{"compound": "diffusion of the Ru self-interstitial in bulk CsCl-type RuAl", "method": "PBEsol", "remark": "not checked against measurements", "diffusion barrier [eV]": 0.07}
{"compound": "gas-phase dissociation Se(SiMe3)Cl⁻ → SeCl⁻ + SiMe3", "method": "ωB97M-V//ωB97X-D3(BJ)", "remark": "not checked against measurements", "reaction energy for dissociation at 0 K [eV]": 2.78}